First-principles data

## intermetallic NdNi2Cd20 in Fd-3m
DFT (r2SCAN) results
K0: 71 GPa

## intermetallic Mn6Fe7 in C2/m
DFT (r2SCAN) results
K0: 106 GPa

## Cs2LiTlF6 in Fm-3m
DFT (r2SCAN) results
K0: 40 GPa

## orthorhombic lead monoxide
r2SCAN+rVV10 results
K0: 29 GPa
measured: bulk modulus 23 GPa (massicot, compression)

## (H3O)I in R3m
r2SCAN+rVV10 results
K0: 10 GPa

## gadolinium copper oxide (GdCuO3) in R-3c
r2SCAN+U results
K0: 186 GPa

## Nb3In2C in P4132
DFT (r2SCAN) results
K0: 181 GPa

## intermetallic Pd5Al3 in Pbam
DFT (r2SCAN) results
K0: 175 GPa

## LiVOF3 in P2_1
r2SCAN+U results
K0: 44 GPa

## intermetallic NiAl5 in I4/mcm
DFT (r2SCAN) results
K0: 104 GPa

## ordered SrZr0.5Ti0.5O3 in Fm-3m
DFT (r2SCAN) results
K0: 178 GPa

## zinc titanium niobium oxide (ZnTiNb2O8) in P2
r2SCAN+rVV10 results
K0: 179 GPa

## intermetallic HfAu4 in I4/m
DFT (r2SCAN) results
K0: 163 GPa

## TiFeNi6 in P4/mmm
DFT (r2SCAN) results
K0: 213 GPa

## manganese tin oxide (MnSnO4) in Cmmm
r2SCAN+U results
K0: 221 GPa

## B20 chromium monogermanide in P2_13
DFT (PBEsol) results
K0: 172 GPa

## Mn3Al10 in P63/mmc
DFT (r2SCAN) results
K0: 103 GPa

## yttrium chromium nitride (YCrN2) in Pnma
DFT (r2SCAN) results
K0: 196 GPa

## strontium niobium oxide (Sr4Nb5O15) in C2/m
DFT (r2SCAN) results
K0: 196 GPa

## LiIr2Si in Fm-3m
DFT (r2SCAN) results
K0: 254 GPa

## HfVI6 in R3
r2SCAN+U results
K0: 9 GPa

## Ba2CuGe2O7 in P-42_1m
r2SCAN+U results
K0: 83 GPa

## NaBaScSi2O7 in P2_1/m
DFT (r2SCAN) results
K0: 96 GPa

## scandium zirconium nitride (ScZr3N4) in Pm-3m
DFT (PBEsol) results
K0: 258 GPa

## Ti8ON7 in Fm-3m
DFT (r2SCAN) results
K0: 284 GPa

## CdIn4Sb4S in Imm2
DFT (r2SCAN) results
K0: 44 GPa

## niobium manganese boride (NbMn2B4) in Immm
DFT (r2SCAN) results
K0: 254 GPa

## potassium chlorite in Cmcm
DFT (r2SCAN) results
K0: 23 GPa

## hafnium manganese antimonide (HfMnSb2) in P-3m1
DFT (r2SCAN) results
K0: 68 GPa

## KGe3As3 in Pnma
r2SCAN+rVV10 results
K0: 21 GPa

## CdAlAsSe in Pmn2_1
DFT (r2SCAN) results
K0: 61 GPa

## cubic scandia
DFT (r2SCAN) results
K0: 182 GPa
measured: bulk modulus 154 GPa